Simulation summary

Q: What does ωB97X-D3(BJ) give for gaseous Ir(MeCp)(C4H6)⁻ (doublet, rearranged, anion of: (butadiene)(methylcyclopentadienyl)iridium) (remark: the ion is at best metastable)?
A: The E$_{ZPE}$ is 5.345 eV.

Q: What does ωB97X-D3(BJ) give for gaseous Se(SiH3)2⁻ (doublet, anion of: bis(silyl)selenium) (remark: the ion is at best metastable)?
A: The E$_{ZPE}$ is 1.306 eV.

Q: What does ωB97X-D3(BJ) give for gaseous Ru(allyl)Br(CO)2 (name: (allyl)bromodicarbonylruthenium)?
A: The E$_{ZPE}$ is 2.449 eV.

Task: estimate the ωB97X-D3(BJ) result for gaseous SnMe3(NH2) (name: amidotrimethyltin).
Answer: E$_{ZPE}$ 3.630 eV

Q: What does ωB97X-D3(BJ) give for gaseous GeF4(py) (name: tetrafluoro(pyridine)germanium)?
A: The E$_{ZPE}$ is 2.789 eV.

Q: What does ωB97X-D3(BJ) give for gaseous GaI3⁺ (doublet, cation of: gallium triiodide)?
A: The E$_{ZPE}$ is 0.061 eV.

Q: What does ωB97X-D3(BJ) give for gaseous SiHBrI⁺ (singlet, cation of: bromoiodosilyl radical)?
A: The E$_{ZPE}$ is 0.293 eV.

Q: What does ωB97X-D3(BJ) give for gaseous IrI⁺ (quartet, cation of: iridium monoiodide) (remark: the ion may have a lower form)?
A: The E$_{ZPE}$ is 0.017 eV and the harmonic wave number ν̃_harm is 276 1/cm.

Task: estimate the ωB97X-D3(BJ) result for gaseous ZrCl4(SMe2)⁻ (doublet, anion of: tetrachloro(dimethyl sulfide)zirconium).
Answer: E$_{ZPE}$ 2.245 eV

Task: estimate the ωB97X-D3(BJ) result for gaseous Pt(O2CH)2⁺ (doublet, cation of: bis(formato)platinum).
Answer: E$_{ZPE}$ 1.322 eV

Task: estimate the ωB97X-D3(BJ) result for gaseous Si(vinyl)F⁺ (doublet, cation of: fluoro(vinyl)silicon).
Answer: E$_{ZPE}$ 1.224 eV, lowest harmonic frequency 101 1/cm and highest harmonic vibrational frequency 3252 1/cm

Task: estimate the ωB97X-D3(BJ) result for gaseous IrOF4⁻ (triplet, anion of: tetrafluorooxoiridium).
Answer: E$_{ZPE}$ 0.295 eV, lowest harmonic frequency 150 1/cm and highest harmonic vibrational frequency 996 1/cm

Task: estimate the ωB97X-D3(BJ) result for gaseous BCl2(PH3)⁺ (singlet, cation of: dichloro(phosphine)boron).
Answer: E$_{ZPE}$ 0.948 eV and highest harmonic vibrational frequency 2581 1/cm

Q: What does ωB97X-D3(BJ) give for gaseous Ga(NMe2)3⁺ (doublet, cation of: tris(dimethylamido)gallium)?
A: The E$_{ZPE}$ is 6.718 eV.

Q: What does ωB97X-D3(BJ) give for gaseous Sn(NCO)4⁻ (doublet, anion of: tetrakis(isocyanato)tin)?
A: The E$_{ZPE}$ is 1.402 eV.

Task: estimate the ωB97X-D3(BJ) result for gaseous MnCl(CO)5⁻ (doublet, anion of: pentacarbonylchloromanganese).
Answer: E$_{ZPE}$ 1.162 eV